Compound  Case  Theory  Remark  Activation energy (Ea) relative to the adsorbed reactant state [eV]  Reverse activation energy relative to the separately adsorbed products [eV]  Coverage-induced shift of the transition-state energy from its clean-surface value, both relative to the gas phase [eV]
the reaction CH3OH* → CH3O* + H* on Rh(211) precovered with 5.6 Cl per nm²  1.07 nm² cell  rev-vdW-DF2  this method missed its lab check on clean surfaces' barriers  0.93  0.57  0.49